First-principles data

HfZrPdAg in P4mm was studied in r2SCAN, where its bulk modulus equals 130 GPa.
rhombohedral Cu6 Zn1 in R-3, no. 148 was studied in r2SCAN, where its bulk modulus equals 155 GPa.
Within r2SCAN, tetragonal Co1 Y5 Zn4 in P4/mmm, no. 123 is found to have a bulk modulus of 67 GPa.
monoclinic Ag2 Ba1 Ca2 in P21/m, no. 11 was studied in r2SCAN, where its bulk modulus equals 26 GPa.